amorphous oxide with a metal composition of In:Ga:Zn = 1:4:1, In atom (neighbours O at 2.11, 2.11, 2.13, 2.21 and 2.28 Å; nearest metal Ga at 3.08 Å; 5.36 Å from the defect) at an O vacancy (charge +1; the missing O was bonded to 3 Ga; nearest metals Ga at 1.8 Å, Ga at 2.4 Å, Ga at 2.8 Å, Ga at 2.9 Å and Ga at 3.1 Å) by LAK on r²SCAN geometries (remark: a learned potential made the glass; this form is never the stable one in HSE06) → spin-up minus spin-down s-electron count in the atomic PAW sphere 0.001 electrons, p-electron spin moment of the atom within its PAW sphere 0.001 electrons, l = 2 spin population in the atom's PAW augmentation sphere 0.001 electrons
breaking of the silicon-silicon bond in Si(SiH3)2(OH)-SiH3 (a molecular model of silicon) by HCl under aqueous conditions, 3 additional explicit water molecules, 1 M preassociated etchant, direct pathway without adduct formation by PBE0-D3(BJ)/SMD//B3LYP-D4 (remark: this method missed its lab check) → activation free energy at 25 °C (largest rise from the reactants or any earlier minimum) 122.1 kJ mol⁻¹, log10 of the Eyring rate constant per bond (s⁻¹) at 25 °C and 1 M preassociated etchant -8.6
H interstitial in amorphous In-Ga-Zn-O (In:Ga:Zn = 2:1:1), O site avg., first neighbours = 1 In + 2 Ga + 1 Zn by DFT-r2SCAN (remark: a learned potential made the glass; not checked against measurements) → site energy relative to the O-site mean in charge state +1 0.30 eV
loss of Cl⁺ from gas-phase HfCl2⁺ leaving neutral HfCl by ωB97M-V//ωB97X-D3(BJ) (remark: not checked against measurements) → dissociation energy D_0 10.58 eV
Cu (space group Fm-3m), interstitial P by DFT-r2SCAN (remark: not checked against measurements; a host atom left its site as it relaxed; may not be converged with the cell's size) → formation energy above that of the most favorable P site 2.27 eV
beta-Si3N4, point defect Re_Si, total magnetization (μB): 1 for q = 0, 0 for q = -1 by HISS → offset ΔQ of the potential energy curve minima for charge states 0 and -1 1.69 amu^½ Å, maximum atomic displacement between charge states 0 and -1 0.11 Å
step in which adsorbed CH3C(C)O and adsorbed O react to give adsorbed CH2C(C)O and adsorbed OH on Mo(321) by optB88-vdW//rev-vdW-DF2 (remark: not checked against measurements) → ΔEr (each adsorbed species calculated separately) 0.64 eV
InGaZnO4 (amorphous, low density, 5.53 g/cm³), In atom (bonded to 4 O; to 5 O without the defect; 2.42 Å from the defect) at an O vacancy (charge 0; the missing O was bonded to 1 In, 2 Ga and 1 Zn; nearest metals Ga at 1.7 Å, Zn at 1.8 Å, In at 2.4 Å, Ga at 2.5 Å and Ga at 3.4 Å) by LAK on r²SCAN geometries (remark: such values missed their lab check, which had only other elements; a learned potential made the glass) → ¹¹⁵In quadrupolar coupling constant C_Q -168 MHz
reaction Ni(Cp)* → Ni(cyclo[CCHCHCHCH])* + H* on Ni-terminated δ-Ni2Si(100) (axes b < a < c) by r²SCAN+rVV10//rev-vdW-DF2 (remark: the same calculation in rev-vdW-DF2 missed its lab check) → forward activation barrier from the adsorbed reactant 0.74 eV
Si-substituted Pca2₁ Hf0.5Zr0.5O2, 6.25% of cation sites, film orientation (111), -1% biaxial strain, Hf15Zr15Si2O64 simulation cell, one quasi-random structure by DFT-PBEsol (remark: not checked against measurements) → lattice constant a 5.270 Å, b-axis lattice parameter 4.983 Å, c-axis length 5.012 Å
bare TiSi2(001) in the C54 phase, reaction Mo(MeCp)(CO)2(NO) → Mo(MeCp)(CO)2* + NO* (Mo(MeCp)(CO)2(NO) = dicarbonyl(methylcyclopentadienyl)(nitrosyl)molybdenum), lateral cell area 1.57 nm², under 10 Pa of gas by transition-state theory on rev-vdW-DF2//r²SCAN+rVV10 (remark: this method missed its lab check on sticking probabilities; from a constrained structure, not a true saddle; the adsorbed molecule has a nearly broken bond; the slab has a lower form; with estimated vibrations) → log10 of the net rate per site in s⁻¹ at 150 °C, ignoring competing reactions 4.2, log10 of the net rate per site in s⁻¹ at 250 °C, ignoring competing reactions 4.2, log10 of the net rate per site in s⁻¹ at 350 °C, ignoring competing reactions 4.1, log10 of the net rate per site in s⁻¹ at 450 °C, ignoring competing reactions 4.0
aqueous-phase reaction Ge(GeH3)(SiH3)(OH)-GeH3 + OH⁻ (Ge–Ge cleavage, SiGe cluster model), 3 additional explicit water molecules, 1 M etchant, associative mechanism by r²SCAN-D4/SMD//B3LYP-D4 (remark: this method missed its lab check; ωB97M-V's barriers for Ge and SiGe are far above those from measured etch rates) → activation free energy at 25 °C (largest rise from the reactants or any earlier minimum) 67.4 kJ mol⁻¹, log10 of the per-bond transition state theory rate in s⁻¹ at 25 °C in 1 M etchant 1.0
c-In2O3, N_O–H_i center, charge +1, spin 1/2, about C1 symmetry, nucleus: N with 4 In at 2.15 to 2.55 Å, part of the defect and with the most spin by DFT-HSE06 (remark: this charge is never the stable one) → nitrogen-14 hyperfine interaction tensor eigenvalue closest to zero -11.5 MHz, nitrogen-14 hyperfine interaction tensor eigenvalue with the middle absolute value -11.7 MHz, largest-magnitude principal component of the nitrogen-14 hyperfine interaction 100 MHz, core contribution to A_iso(¹⁴N) -38.9 MHz
pristine (101) facet of anatase TiO2, etch step CF4(g) → CF3 (on 1 O) + F (on 1 Ti) (CF4 breaking its C-F bond), 1.16 nm² supercell by r²SCAN+rVV10 → Bader charge of the reacting Ti atom in the activated complex 2.38 e, Bader charge of the reacting O atom in the activated complex -1.05 e, Bader charge of the reacting C atom in the activated complex 2.49 e, Bader charge of the reacting F atom in the activated complex -0.63 e
palladium cluster containing 4 atoms, supported on ruthenium(0001), most stable structure that is 3D or stands on the surface by r²SCAN+rVV10 → shortest Pd-Pd internuclear distance in the cluster 2.59 Å, nearest-neighbour distance to surface Ru 2.57 Å, total Bader charge of the cluster -0.48 e, μ_spin(cluster), Hirshfeld 0.0 μ_B, adhesion energy relative to the free cluster frozen in its supported geometry (positive = bound) 8.68 eV
water-induced Si–O bond scission in aqueous Si(OSiH3)2(OH)-OSiH3 (a molecular model of SiO2), associative reaction in pure water with 3 more waters included explicitly by r²SCAN-D4/SMD//B3LYP-D4 (remark: this method missed its lab check) → Gibbs free energy of the product complex relative to the separated reactants at 25 °C 18.7 kJ mol⁻¹
clean W(110) surface, reaction Mo(PhEt)2 → C16H19Mo* + H* (by C-H scission; Mo(PhEt)2 = bis(ethylbenzene)molybdenum) at a full inhibitor layer of acetic acid (bound by AcOH → C2H3O2* + ½ H2; 7.4 per nm²), less one molecule per cell,, lateral cell area 1.48 nm², under 10 Pa of gas by transition-state theory on rev-vdW-DF2//r²SCAN+rVV10 (remark: not checked against measurements; an unconfirmed saddle; assumes that the H is carried off; with estimated vibrations) → log10 of the net rate per site in s⁻¹ at 150 °C, ignoring competing reactions -19.6, log10 of the net rate per site in s⁻¹ at 250 °C, ignoring competing reactions -16.4, log10 of the net rate per site in s⁻¹ at 350 °C, ignoring competing reactions -14.2
polar o-Hf0.5Zr0.5O2 with 12.5% of the cations replaced by Y and 3.12% of the O sites left vacant as compensation, fully relaxed, single Hf14Zr14Y4O62 SQS by r²SCAN+rVV10 → V/N_cation 34.20 Å³, average polar anion displacement relative to the fluorite structure 0.234 Å
one Ar atom on defective freestanding ML 1H-MoS2 (single S vacancy in the top plane) by RPBE-D3(0) on r²SCAN+rVV10 geometries (remark: r2SCAN+rVV10 missed its lab check on the few such cases measured) → adsorption energy (in its physisorption well on the upper side, negative if bound) -0.136 eV
amorphous In-Ga-Zn oxide (In:Ga:Zn = 2:3:1), O vacancy holding one H (charge 0; with one electron trapped on metals) by LAK on r²SCAN geometries (remark: not checked against measurements; a learned potential made the glass; such forms are almost never the stable ones; some sites may ionize in a larger cell) → site-averaged root-mean-square width of the overall ESR hyperfine envelope from In, Ga and H nuclei (8 sites) 239.8 mT, lowest root-mean-square width of the overall ESR hyperfine envelope from In, Ga and H nuclei among 8 sites 65.7 mT, total In, Ga and H hyperfine broadening of the ESR signal (1σ), highest of 8 sites 601.8 mT, 1σ spread over 8 sites in the rms width of the full EPR spectrum due to In, Ga and H hyperfine splittings 186.7 mT
amorphous In-Ga mixed oxide with a molar In-to-Ga ratio of 1:5, In atom (with a share of the trapped electrons; neighbours O at 2.10, 2.10, 2.37 and 2.57 Å; nearest metal In at 2.84 Å; 3.3 Å from the defect) at interstitial H (charge -1; as a hydroxyl; nearest metals Ga at 2.6 Å, Ga at 2.6 Å, In at 2.8 Å, Ga at 3.1 Å and Ga at 3.1 Å) by DFT-r2SCAN (remark: such values missed their lab check, which had only other elements; a learned potential made the glass; metals trap two of the electrons, and in HSE06 such forms are almost never as stable as charge +1; the sign means little, as η is near 1) → ¹¹⁵In quadrupolar coupling constant C_Q 336 MHz, electric-field-gradient (EFG) asymmetry η 0.87
fourth transition state in the aqueous cleavage of the Si-O bond of Si(OSiH3)3-OH (a cluster model of SiO2) by HF with H3PO4, 3 further explicit waters, etchant at 1 mol/L, its parts already together, associative path; at this point: Si-O breaks by B3LYP-D4/C-PCM → length of the Si–O bond to the leaving group 2.241 Å, unsigned wavenumber of the imaginary mode 105 cm-1
tetragonal HfO2 (space group P42/nmc), point defect C_O, using elemental reference phases for the atomic chemical potentials by DFT-HSE06 (remark: not checked against measurements) → formation energy (charge -2, Fermi level at VBM) 14.99 eV
orthorhombic ZrHfO4 (space group Cmmm), point defect Sb_Hf by DFT-HSE06 (remark: the host's gap may be too narrow; this method missed its lab check) → (-/+) transition level above the valence band 3.46 eV, (-/+) transition level below the conduction band 1.85 eV